Formula	Space group	System	Method	b* component in CIE L*a*b* color space	Metric chroma (C*)	Solar absorptance of a flat surface [%]	Daylight transmittance at a film thickness of 10 nm [%]	Bandwidth of hyperbolic dispersion [eV]	Polarised reflectance contrast ΔR at 633 nm [points]
FeB-type titanium monosilicide	Pnma, No. 62	wavelength: 633, thickness: 10	r²SCAN	4	4	45	27	0.00	1